formula & case & method & remark & result \\
\hline
atomic H adsorbed on Si-terminated NiSi2(111) precovered with 1.7 PF3 per nm² & 1.15 nm² cell & rev-vdW-DF2 & this method missed its lab check on clean surfaces; an adsorbed state may be short-lived & E$_{f}$ [reference species: H$_{2}$(g)] -0.31 eV; adsorption energy penalty vs. the clean surface (positive = weaker binding) -0.03 eV \\
atomic Al adsorbed on Al-terminated RuAl(100) precovered with 14.9 Al per nm² & periodic surface cell of 1.07 square nanometres & optB88-vdW//rev-vdW-DF2 & the same calculation in rev-vdW-DF2 missed its lab check on clean surfaces; the layer is metastable & E$_{f}$ vs. bulk Al -0.10 eV; adsorption energy penalty vs. the clean surface (positive = weaker binding) -0.78 eV \\